Task: estimate the r2SCAN+rVV10 result for the Mn-Ga-Al compound MnGa2Al6 [P-62m, No. 189] (+2% uniaxial strain along [0001]).
Answer: ΔE vs. the undeformed cell 2.383 meV atom⁻¹ and longitudinal stress in uniaxial tension (+) or compression (−) 2.256 GPa

Q: What does r²SCAN give for GeSc2S2Te2 [Imm2, No. 44] (+0.75% uniaxial strain along [010])?
A: The ΔE vs. the undeformed cell is 0.578 meV atom⁻¹ and the longitudinal stress in uniaxial tension (+) or compression (−) is 0.966 GPa.

Q: What does r²SCAN give for Ni3PdTi2ZrP4 [Pm, No. 6] (+3% biaxial strain in the (001) plane, other dimensions held) (remark: doubtful)?
A: The ΔE vs. the undeformed cell is 25.89 meV atom⁻¹.

Task: estimate the EAM (force field) result for the Ta-Mo compound Ta7Mo [I4/mmm, No. 139] (+1.5% biaxial strain in the (001) plane, other dimensions held).
Answer: ΔE vs. the undeformed cell 10.36 meV atom⁻¹ and mean in-plane normal stress in the tension-positive convention 6.101 GPa

Q: What does r²SCAN give for chalcopyrite CdGeAs2 (+1.5% biaxial strain in the (110) plane, other dimensions held)?
A: The ΔE vs. the undeformed cell is 4.718 meV atom⁻¹ and the mean in-plane normal stress in the tension-positive convention is 1.993 GPa.

Q: What does PBEsol give for In4Ga3As4Sb3 [R3m, No. 160] (+1% biaxial strain in the (0001) plane)?
A: The ΔE vs. the undeformed cell is 1.927 meV atom⁻¹ and the mean in-plane normal stress in the tension-positive convention is 1.118 GPa.

Q: What does r²SCAN give for MoIrCo5Al [Amm2] (-1.5% biaxial strain in the (100) plane)?
A: The ΔE vs. the undeformed cell is 9.262 meV atom⁻¹ and the mean in-plane normal stress in the tension-positive convention is -8.442 GPa.

Q: What does SevenNet-l3i5 (machine-learned potential) give for Ti2FeCo2 [Immm] (+1% uniaxial strain along [001])?
A: The ΔE vs. the undeformed cell is 0.673 meV atom⁻¹ and the longitudinal stress in uniaxial tension (+) or compression (−) is 1.586 GPa.